Task: estimate the PBEsol on HSE06 geometries result for an O vacancy (charge +2; 2.7 Å into the amorphous InGaZn4O7 from the interface; nearest its centre are Zn at 2.0 Å, Zn at 2.1 Å and O at 2.4 Å) in a stack of amorphous InGaZn4O7 with an amorphous HfO2 overlayer (remark: atoms' shifts narrowly missed their lab check; one small model of the interface; includes a wider rearrangement of the stack).
Answer: initial-state Zn 2p binding energy shift due to the defect, for a single atom 2.7 Å from the defect centre 0.58 eV, initial-state Ga 2p binding energy shift due to the defect, for a single atom 2.8 Å from the defect centre 0.28 eV, defect-induced chemical shift of the oxygen 1s binding energy (initial state, one atom, lower-valued of 2 environments at 2.9 Å from the defect centre) 0.19 eV, initial-state O 1s core-level shift (CLS) in binding energy due to the defect for a single atom at 2.9 Å from its centre (higher in value of 2 inequivalent sites there) 0.64 eV, initial-state O 1s binding energy shift due to the defect, for a single atom 3.0 Å from the defect centre -0.30 eV and initial-state Zn 2p binding energy shift due to the defect, for a single atom 3.1 Å from the defect centre 0.32 eV